Ti_Ni substitutional defect at the (110) twin boundary of MnP-type NiSi, 2.94 solute atoms per nm² / r2SCAN meta-GGA / minimum Ti-Si distance: 2.45 angstrom / minimum Ti-Ni distance: 2.49 angstrom / titanium solute charge by Bader partitioning: 1.29 e / dilation normal to the GB plane relative to the clean GB: 0.19 angstrom